Simulation summary

Formula & Symmetry & Functional & Result \\
\hline
tetragonal BaAcSb & I4/mmm & r²SCAN+rVV10 & calculated density 6.61 g/cc; cohesive energy (E_coh) 3.97 eV/atom; Fermi-level density of states 0.817 per eV per atom \\
cubic MgZnSn & F-43m & DFT-PBE & magnetization M 0.0 μB/atom \\
cubic TiV2Re & Fm-3m & DFT-r2SCAN & maximum magnetic moment on an individual atom 0.62 μ_B; spontaneous magnetization 0.35 T; absolute value of the spin polarization at EF 49 %; energetic preference for ferromagnetism over the lowest-lying alternative ordering 14 meV per magnetic atom \\
orthorhombic BaPtSb2 & Cmcm & r²SCAN+rVV10 & solar absorptivity of a planar surface 47 %; plasmonic quality factor −ε1/ε2 at 1064 nm 0.34; reflectivity R(λ = 1064 nm) 62 %; T_vis (daylight, 10 nm thick film) 32 %; polarization-dependent reflectance difference (1064 nm) 31 points; median-to-maximum ratio of the plasma frequencies along the three principal axes 0.87 \\
tetragonal Na2Li4S3 & I4/mmm & vdW-DF3-opt2 & magnetization M 0.0 μB/atom \\
rhombohedral KICl2 & R-3m & DFT-PBE & calculated density 2.27 g/cc; ΔE vs. competing phases 19 meV/atom; cohesive energy (E_coh) 2.37 eV/atom \\
cubic Zr3Pb & Pm-3m & DFT-r2SCAN & formation energy -0.2 eV/atom \\
tetragonal NaCuZnTe2 & I-4m2 & r²SCAN+rVV10 & mean atomic volume 25 Å3/atom \\